According to r2SCAN, interstitial O in non-crystalline InGaZnO4 (at a site where it rests at charge 0 as a peroxide ion, with O bonded to Ga at 1.87 Å, Zn at 2.24 Å, and O bonded to Zn at 2.02 Å, Zn at 2.17 Å, In at 2.31 Å) (remark: a learned potential made the glass; not checked against measurements, and a related check on crystals missed; a single hole may be bound too weakly; one site in one model) has a charge-state transition level (-1/-2) under the CBM of 0.92 eV and a charge-state transition level (-1/-2) referenced to the VBM of 0.62 eV.